DFT results

crystal  symmetry  case  method  remark  gallium-69 contact hyperfine constant [MHz]  anisotropic part (A∥ − a_iso)/2 of the ⁶⁹Ga hyperfine interaction [MHz]
alpha-gallium nitride  -  (P_N + Mn_Ga) complex, charge +2, spin 1, about C3v symmetry, nucleus: Ga with 3 N at 1.92 Å and 1 P at 2.27 Å, 3.7 Å from the atom with the most spin, mean of 3 alike  DD-PBE0 on HSE06 geometries  the isotropic part lacks core polarization  10.5  2.03
beta-gallium(III) oxide  C2/m  (V_Ga + Sn_Ga) complex, charge -1, spin 1/2, on the Ga site with 4 O at a mean 1.84 Å and the Ga site with 4 O at a mean 1.84 Å, about Cs symmetry, nucleus: Ga with 4 O at 1.83 to 1.86 Å, 4.28 Å from the atom with the most spin  r2SCAN on HSE06 geometries  this charge is never the stable one; the isotropic part lacks core polarization; in a test radical the isotropic part was over 25% off the all-electron value  -6.02  0.32